Calculated properties

crystal; symmetry; functional; result
RaHoAgS3; C2/m; r2SCAN+rVV10; "m_h* along b 0.40 m₀; c-axis hole effective mass 0.77 m₀; hole effective mass perpendicular to the bc plane 16 m₀"
Mn2NiRhN; P4/mmm; r2SCAN with spin–orbit coupling; "magnetocrystalline anisotropy K -1.65 MJ/m³; magnetocrystalline anisotropy energy -0.30 meV per magnetic atom"
Y4PdZn3; P4/mmm; r2SCAN meta-GGA; "real part of the dielectric constant at a wavelength of 633 nm -2.2; dielectric loss factor ε″ at 633 nm wavelength 14"
La8CuAg2; C2/m; r2SCAN meta-GGA; "Fermi-level DOS projected onto La 5d orbitals (per eV per La atom) 0.93; Fermi-level DOS projected onto La 4f orbitals (per eV per La atom) 0.11; Fermi-level DOS projected onto Cu 3d orbitals (per eV per Cu atom) 0.12; Fermi-level DOS projected onto Ag 4d orbitals (per eV per Ag atom) 0.052"
Cu2RbBrCl2; P21/m; r2SCAN+rVV10; "m*_DOS (electrons) 0.46 m₀; effective density of states in the conduction band at 300 K 7.7e+18 cm⁻³; splitting between the lowest and second-lowest conduction bands 1.93 eV; effective mass of holes 11 m₀; DOS effective mass m*_DOS (holes) 12 m₀; 300 K effective density of valence-band states N_V 9.8e+20 cm⁻³"
PaCaCl6; C2/m; r2SCAN+rVV10; "magnitude of the spin contribution to the protactinium magnetic moment in the presence of SOC 0.86 μB; total spin magnetic moment with spin-orbit coupling 0.93 μB per formula unit"
Hf11Ga10; I4/mmm; r2SCAN meta-GGA; "Bader volume averaged over Hf sites 16.1 Å3; Bader volume averaged over Ga sites 21.2 Å3"
AlZr5; Cmmm; r2SCAN meta-GGA; E_f -0.2 eV per atom
SrAg2Al10; Fmmm; r2SCAN meta-GGA; "absorption cross section per unit volume of a small sphere in water from 400 to 700 nm 7.0 μm²/μm³; absorption cross section per unit volume of a small sphere in water from 700 to 1350 nm 2.0 μm²/μm³"
Pt9Cr2Mg; P4/mmm; r2SCAN meta-GGA; magnitude of the spin contribution to the chromium magnetic moment in the presence of SOC 3.11 μB
MgRuO4; P21/c; r2SCAN meta-GGA; "maximum local spin magnetic moment μ_spin within a sphere 0.86 μB; min E(other magnetic orders) − min E(altermagnetic orders) -2.6 meV per magnetic atom"
CsNaPtAs2; Cmcm; r2SCAN+rVV10; "m*_DOS (electrons) 2.4 m₀; effective density of states in the conduction band at 300 K 9.2e+19 cm⁻³; splitting between the lowest and second-lowest conduction bands 0.10 eV; effective mass of holes 0.40 m₀; DOS effective mass m*_DOS (holes) 1.3 m₀; 300 K effective density of valence-band states N_V 3.6e+19 cm⁻³"